{"formula": "the gas-phase dissociative ionization e⁻ + CF3CHFCHF2 → CF3CHF⁺ + CHF2 + 2 e⁻", "case": "parent molecule: 1,1,1,2,3,3-hexafluoropropane", "xc": "CCSD(T)//ωB97X-D3(BJ)", "thermodynamic threshold energy at 0 K [eV]": 13.56}
{"formula": "gas-phase dissociative electron attachment e⁻ + Ta(vinyl)Cl4 → Ta(vinyl)Cl3⁻ (rearranged) + Cl", "xc": "B2GP-PLYP-D3(BJ)//ωB97X-D3(BJ)", "remark": "not checked against measurements", "thermodynamic threshold energy at 0 K [eV]": 1.48}
{"formula": "dissociative electron attachment to gas-phase SnO(OH)2 yielding Sn(OH)2⁻ + O", "xc": "B2GP-PLYP-D3(BJ)//ωB97X-D3(BJ)", "remark": "not checked against measurements", "thermodynamic threshold energy at 0 K [eV]": 1.89}
{"formula": "gas-phase DEA reaction SiOCl2 + e⁻ → SiOCl + Cl⁻", "xc": "r2SCAN-D4//ωB97X-D3(BJ)", "remark": "not checked against measurements", "thermodynamic threshold energy at 0 K [eV]": 0.67}
{"formula": "gas-phase ion-pair formation e⁻ + TiCpCl → TiCp⁺ + Cl⁻ + e⁻", "xc": "PBE0-D3(BJ)//ωB97X-D3(BJ)", "remark": "not checked against measurements", "thermodynamic threshold energy at 0 K [eV]": 7.42}
{"formula": "gas-phase dissociative ionization e⁻ + InMeBr2 → InMeBr⁺ + Br + 2 e⁻", "xc": "ωB97M-V//ωB97X-D3(BJ)", "remark": "not checked against measurements", "thermodynamic threshold energy at 0 K [eV]": 10.20}
{"formula": "gas-phase dissociative electron attachment e⁻ + MgCp(SH) → Mg(SH) + Cp⁻", "xc": "PBE0-D3(BJ)//ωB97X-D3(BJ)", "remark": "not checked against measurements", "thermodynamic threshold energy at 0 K [eV]": 1.72}
{"formula": "gas-phase dissociative attachment (e + WCl2(OH) → OH + WCl2⁻)", "xc": "B2GP-PLYP-D3(BJ)//ωB97X-D3(BJ)", "remark": "not checked against measurements; a ground state's spin is unsure", "thermodynamic threshold energy at 0 K [eV]": 2.87}
{"formula": "gas-phase dissociative electron attachment e⁻ + BF3(SMe2) → BF2(SMe2) + F⁻", "xc": "B2GP-PLYP-D3(BJ)//ωB97X-D3(BJ)", "remark": "not checked against measurements", "thermodynamic threshold energy at 0 K [eV]": 3.79}
{"formula": "the gas-phase ion-pair formation e⁻ + SnH2(vinyl) → SnH(vinyl)⁺ (rearranged) + H⁻ + e⁻", "xc": "ωB97M-V//ωB97X-D3(BJ)", "remark": "not checked against measurements", "thermodynamic threshold energy at 0 K [eV]": 7.76}
{"formula": "electron-capture-induced dissociation of vapor-phase Pt(PF3) into PF3 and Pt⁻", "xc": "CCSD(T)//ωB97X-D3(BJ)", "remark": "not checked against measurements; includes a large, rough spin-orbit shift", "thermodynamic threshold energy at 0 K [eV]": 0.89}
{"formula": "gas-phase dissociative ionization e⁻ + RhCp2 → RhCp + Cp⁺ + 2 e⁻", "xc": "PBE0-D3(BJ)//ωB97X-D3(BJ)", "remark": "not checked against measurements", "thermodynamic threshold energy at 0 K [eV]": 11.96}